DFT results

Crystal  Space group  Functional  Computed bandgap energy [eV]
La2Zr2O5Te2  I4/mmm, tetragonal  DFT-HSE06  1.7
Sr4PdTi3O12  P-1  DFT-HSE06  2.2
alpha-CaAlF5  -  DFT-HSE06  9.6
CoFeAlS4  P4122  DFT-HSE06  2.1
ordered Sr0.25Ca0.75Ge0.25Si0.75  Pmm2, orthorhombic  DFT-HSE06  0.0
NaPuMoO4(SeO4)  I-4, tetragonal  r²SCAN+U  1.3
Na2SbBr5  C2, monoclinic  DFT-HSE06  2.0
Ca2IrAgC  P4/mmm  DFT-r2SCAN  0.0
YAg3Ni4O12  Im-3, cubic  DFT-HSE06  0.0
LiBaAgGeS4  I-4, tetragonal  DFT-HSE06  2.5
BaScTe3  C2/m, monoclinic  DFT-HSE06  1.4
SrAg2HfF8  Pmmm  DFT-r2SCAN  2.9